Formula  Case  Functional  Remark  Interatomic potential at 0.25 Å [eV]  Interatomic potential at 0.3 Å [eV]  Interatomic potential at 0.35 Å [eV]  Interatomic potential at 0.4 Å [eV]  Interatomic potential at 0.45 Å [eV]  Interatomic potential at 0.5 Å [eV]
an isolated pair of neutral S and Cs atoms  lowest electronic state found, relative to the separate atoms  scalar-relativistic LDA  not checked against measurements  9095.4  6044.3  4078.3  2856.7  2075.3  1556.7